First-principles data

Within r2SCAN, phosphorus substituting for tungsten at the (211) twin boundary in C11b WSi2 (W substitutional site, 0.8 Å off the boundary plane, 1 solute/0.85 nm²) (remark: not checked against measurements; the solute relaxes over 1 Å off that site) is found to have a segregation energy from substitutional solution in the WSi2 bulk (negative when the solute is bound) of -2.57 eV.